formula & space group & functional & remark & excess enthalpy over a mechanical mixture of P3m1 Al2NP and P3m1 Ga2NP [meV atom⁻¹] \\
\hline
Al3GaN2P2 & P3m1 & WC & doubtful: it includes the strain energy of another functional's geometry & 21.87 \\
AlGa3N2P2 & #156 & GGA-PBE & doubtful: it includes the strain energy of another functional's geometry & 25.57 \\